Calculated properties

Crystal  Space group  System  Functional  Remark  Specific surface energy [J m⁻²]
(010) monoclinic Rb2Li2PbO4 surface  No. 12  film thickness 3.4 Å  DFT (LDA)  doubtful: it includes the strain energy of another functional's geometry  0.80
(100) tetragonal FeRhCu2 surface  No. 119  film thickness 7.3 Å  DFT-r2SCAN  -  2.11
(100) tetragonal PtIn5 surface  No. 140  film thickness 7.0 Å  HISS  doubtful: it includes the strain energy of another functional's geometry  0.61
Ag3Cu2Al3  R3m  (11-20) surface, 4.2 Å film  BEEF-vdW  doubtful: it includes the strain energy of another functional's geometry  0.99
(001) cubic BaAuGa surface  No. 198  film thickness 10.4 Å  DFT-HSE06  doubtful: it includes the strain energy of another functional's geometry  0.73
(100) monoclinic Co4PtNi8 surface  No. 12  film thickness 11.7 Å  DFT-r2SCAN  -  2.51
Ca4PbTe5  I4/mmm  (100) surface, 9.0 Å film  vdW-DF2  doubtful: it includes the strain energy of another functional's geometry  0.53
(010) monoclinic Y2IrGe surface  No. 11  film thickness 8.2 Å  DFT-PBEsol  -  1.41
Sr6Pt2Pd  P-31m  (10-10) surface, 12.7 Å film  DFT-HSE06  doubtful: it includes the strain energy of another functional's geometry  0.60
IrF4  Fdd2  (100) surface, 7.0 Å film  DFT-PBEsol  -  0.63
(001) orthorhombic WPt2 surface  No. 63  film thickness 9.0 Å  HSE03  doubtful: it includes the strain energy of another functional's geometry  2.17
(11-20) trigonal BaGeOsO6 surface  No. 149  film thickness 7.7 Å  DFT-PBEsol  -  0.48
FeCoSn4  I422  (100) surface, 9.5 Å film  DFT-r2SCAN  doubtful  0.73
Cs2NiPo2  Immm  (010) surface, 12.6 Å film  GAM  doubtful: it includes the strain energy of another functional's geometry  0.29
Zr2Ir6B  Fm-3m  (111) surface, 13.9 Å film  DFT-PBEsol  -  2.69
(100) Ruddlesden-Popper Sr2TiO4 surface  -  film thickness 3.9 Å  r²SCAN+SOC  -  0.95
In2Ga3P2Sb3  Cm  (010) surface, 6.4 Å film  DFT-r2SCAN  -  0.58
(100) monoclinic PdAuAg surface  No. 5  film thickness 4.6 Å  DFT-PBEsol  -  1.27
(110) tetragonal CoPd3 surface  No. 123  film thickness 5.7 Å  HSE12s  doubtful: it includes the strain energy of another functional's geometry  1.45
(10-10) hexagonal Mg2Ni3As surface  No. 194  film thickness 12.9 Å  DFT-HSE06  doubtful: it includes the strain energy of another functional's geometry  1.47
(110) tetragonal Fe5Si surface  No. 123  film thickness 7.9 Å  DFT-PBEsol  -  2.49
(11-20) trigonal Ga2Al2P3As surface  No. 156  film thickness 3.9 Å  DFT-PBEsol  -  0.68
(10-10) hexagonal Zr6SnBi2 surface  No. 189  film thickness 20.0 Å  DFT-PBEsol  -  1.45
(100) tetragonal Pd3Sn surface  No. 139  film thickness 8.1 Å  DFT-r2SCAN  -  1.40